atomic H on (CH₃)₃CN-precovered Mo(321) (3.0 (CH₃)₃CN/nm²), 1.67 nm² cell; optB88-vdW//rev-vdW-DF2 (remark: the same calculation in rev-vdW-DF2 missed its lab check on clean surfaces; the layer has a lower arrangement that the search missed; the search may have missed a lower arrangement of the layer); formation energy w.r.t. H₂ gas: -0.84 eV
SiHCl2 adsorbed on Co/Si-terminated CoSi(100) precovered with 4.3 PF3 per nm², 1.17 nm² cell; optB88-vdW//rev-vdW-DF2 (remark: the same calculation in rev-vdW-DF2 missed its lab check on clean surfaces); energy of formation from HCl(g), SiH₄(g) and H₂(g): -2.48 eV; change in adsorption energy relative to the clean surface (positive = weaker binding): 0.51 eV
Al(CH₃) adsorbed on the Al-terminated Ni₂Al₃(101̄1) surface; RPBE//rev-vdW-DF2 (remark: the same calculation in rev-vdW-DF2 missed its lab check); E_f [reference phases: Al(s), CH₄(g), H₂(g)]: 0.11 eV
TaCp(NH) adsorbed on N-terminated ε-TaN(10-11); RPBE//rev-vdW-DF2 (remark: the same calculation in rev-vdW-DF2 missed its lab check); energy of formation from Ta(s), CH₄(g), NH₃(g) and H₂(g): 4.29 eV
SiICH3 adsorbed on Sc/Si-terminated ScSi(010) (axes c < a < b); optB88-vdW//rev-vdW-DF2 (remark: the same calculation in rev-vdW-DF2 missed its lab check; some starts fell apart, so it may be short-lived); reaction energy of formation from gaseous CH₄, SiH₄, HI and H₂: -0.29 eV
an O vacancy near the interface of SiO2 on relaxed Si0.25Ge0.75(001), 0.0 Å into the amorphous SiO2 from interface 1, at a site bonded to 2 Si, Fermi level at the VBM of Si0.25Ge0.75, against O2 molecules; HISS (remark: one site in one model; not checked against measurements); formation energy of the defect with charge q = 0: 4.94 eV; formation energy of the defect with charge q = -1: 8.63 eV; formation energy of the defect with charge q = -2: 10.08 eV
Ga vacancy near the Al₂O₃/As-terminated In₀.₅Ga₀.₅As(001) interface, 5.4 Å into the In0.5Ga0.5As from interface 2, the lower As-terminated (001) face of In0.5Ga0.5As against Al2O3, at a site bonded to 4 As, Fermi level at the VBM of In0.5Ga0.5As, against α-Ga; DFT-HSE06 (remark: one site in one model; the defect moves or rebonds away from this site; includes a wider rearrangement of the stack; a hybrid's energy for a metal is a doubtful reference; not checked against measurements); formation energy of the defect with charge q = 0: 3.00 eV; formation energy of the defect with charge q = -1: 3.27 eV
AlH(CH₃)₂Cl on θ-CuAl₂(101), Al/Cu termination; RPBE//rev-vdW-DF2 (remark: the same calculation in rev-vdW-DF2 missed its lab check; a bond is so stretched that an adsorbate may be little more than its pieces); energy of formation from Al(s), CH₄(g), HCl(g) and H₂(g): -0.18 eV
NH₂N/Rh(100); optB88-vdW//rev-vdW-DF2 (remark: the same calculation in rev-vdW-DF2 missed its lab check); energy of formation from NH₃(g) and H₂(g): 0.88 eV
Ga interstitial near the amorphous Al₂O₃/amorphous InGaZn₄O₇ interface, 6.7 Å into the amorphous InGaZn4O7 from interface 2, bonded to 5 O at charge +3, Fermi level at the VBM of amorphous InGaZn4O7, against α-Ga; HISS (remark: one site in one model; includes a wider rearrangement of the stack; the defect moves or rebonds away from this site; not converged with the cell's size; a hybrid's energy for a metal is a doubtful reference; not checked against measurements); formation energy of the defect with charge q = +3: -10.84 eV
O interstitial near the amorphous ZrO₂/amorphous Al₂O₃ interface, 5.3 Å into the amorphous ZrO2 from interface 1, bonded to 3 Zr at charge +2, bonded to 3 Zr at charge -2, Fermi level at the VBM of amorphous ZrO2, against O2 molecules; DFT-HSE06 (remark: one site in one model; the defect moves or rebonds away from this site; not converged with the cell's size; its depth differs with its charge; not checked against measurements); formation energy of the defect with charge q = +2: -1.16 eV
single added water, H₂O or 2OH, in amorphous Ga–Zn–O (Ga:Zn = 2:1 at.), at a site beside a void where it rests at charge 0 as a whole molecule, with O bonded to Zn at 2.05 Å, Fermi level at the conduction band minimum, against water vapour; HSE06 (relaxed in HSE06) (remark: a learned potential made the glass; not checked against measurements, and a related check on crystals missed; without dispersion; one site in one model); formation energy at charge 0: -0.63 eV
H_i near the HfO₂/SiO₂/Si₀.₇₅Ge₀.₂₅(001) interface (Si₀.₇₅Ge₀.₂₅ strained to Si), 0.6 Å into the Si0.75Ge0.25 from interface 1, the upper (001) face of Si0.75Ge0.25 against SiO2, bonded to 2 Si at charge +1, bonded to 1 Si at charge -1, Fermi level at the VBM of Si0.75Ge0.25, against H2 molecules; DFT-r2SCAN (remark: one site in one model; its rebonding leaves an atom further out short of a bond; not checked against measurements); formation energy of the defect with charge q = -1: 1.35 eV
O vacancy near the interface of HfO₂ on SiO₂ on Si(001), 2.8 Å into the amorphous HfO2 from interface 3, the second interface of SiO2 with HfO2, at a site bonded to 4 Hf, Fermi level at the VBM of Si, against O2 molecules; HISS (remark: one site in one model; a nearby site is lower; a lower state of another sort isn't counted; not checked against measurements); formation energy of the defect with charge q = +1: 6.15 eV
As vacancy in the interfacial region of pseudomorphic Al₀.₂₅Ga₀.₇₅As on GaAs(001), 6.4 Å into the GaAs from interface 1, at a site bonded to 4 Ga, Fermi level at the VBM of GaAs, against grey As; DFT-r2SCAN (remark: one site in one model; the defect moves or rebonds away from this site; not converged with the cell's size; not checked against measurements); formation energy of the defect with charge q = -2: 4.90 eV; formation energy of the defect with charge q = -3: 5.40 eV
Ti(cyclo[CCHCHCHCH])(N(CH3)2)3 adsorbed on Si/Ti-terminated C54-TiSi2(131) (axes a < b < c); optB88-vdW//rev-vdW-DF2 (remark: the same calculation in rev-vdW-DF2 missed its lab check; an adsorbate's ring lies on the surface, and has nearly left its metal; some starts fell apart, so it may be short-lived); energy of formation from Ti(s), CH₄(g), NH₃(g) and H₂(g): 6.52 eV
C(ads) on Ir(100); optB88-vdW//rev-vdW-DF2 (remark: the same calculation in rev-vdW-DF2 missed its lab check); energy of formation from CH₄(g) and H₂(g): 1.00 eV
interstitial H near the interface of amorphous Al2O3 on SnO(001), 0.2 Å into the SnO from interface 1, bonded to 1 O at charge +1, bonded to 1 Sn at charge -1, Fermi level at the VBM of SnO, against H2 molecules; HISS (remark: one site in one model; not checked against measurements); formation energy of the defect with charge q = +1: -0.24 eV; formation energy of the defect with charge q = 0: 1.69 eV; formation energy of the defect with charge q = -1: 1.16 eV
nitrogen substituting for oxygen near the interface of amorphous Al₂O₃ on amorphous InGa₃Zn₂O₈, 0.2 Å into the amorphous InGa3Zn2O8 from interface 1, at a site bonded to 1 Al + 1 Ga + 1 Zn, Fermi level at the VBM of amorphous InGa3Zn2O8, against N2 molecules and O2 molecules; DFT-r2SCAN (remark: one site in one model; not converged with the cell's size; not checked against measurements); formation energy of the defect with charge q = +1: 3.71 eV
zinc substituting for hafnium near the interface of amorphous HfO₂ on amorphous InGaZn₄O₇, 1.0 Å into the amorphous HfO2 from interface 2, at a site bonded to 7 O, Fermi level at the VBM of amorphous InGaZn4O7, against hcp Zn and hcp Hf; DFT-r2SCAN (remark: one site in one model; includes a wider rearrangement of the stack; not checked against measurements); formation energy of the defect with charge q = +1: 9.07 eV
CHCCHCHCHC adsorbed on the Al/Ru-terminated RuAl(110) surface; rev-vdW-DF2 (remark: this method missed its lab check); energy of formation from CH₄(g) and H₂(g): 5.59 eV
substitutional hydrogen on an oxygen site, H_O, in amorphous indium gallium tin oxide (In:Ga:Sn = 1:1:1), mean over sites, Fermi level at the conduction band minimum, against ½O2 and ½H2; HISS (remark: a learned potential made the glass; not checked against measurements; some of its traps are shallow in r2SCAN, and may ionise in a larger cell; at some sites another trap is over 1 eV lower); formation energy at charge -1: 4.86 eV
cyclo[CH(SiCl₂)CHCHCHCH](ads) on Ti₅Si₃(0001), Si/Ti-terminated; r²SCAN+rVV10//rev-vdW-DF2 (remark: the same calculation in rev-vdW-DF2 missed its lab check; run without spin, with rev-vdW-DF2's change with spin added; the program warned about an electronic state; some starts fell apart, so it may be short-lived); reaction energy of formation from gaseous HCl, SiH₄, CH₄ and H₂: 1.82 eV
interstitial O in a non-crystalline In-Ga-Zn mixed oxide (In:Ga:Zn = 2:1:2 by moles of metal), at a site where it rests at charge 0 as a peroxide ion, with O bonded to Zn at 2.10 Å, In at 2.20 Å, In at 2.23 Å, and O bonded to In at 2.30 Å, In at 2.41 Å, In at 2.44 Å, Fermi level at the conduction band minimum, against ½O2; DFT-HSE06 (remark: a learned potential made the glass; not checked against measurements, and a related check on crystals missed; a single hole may be bound too weakly; one site in one model); formation energy at charge -1: 0.66 eV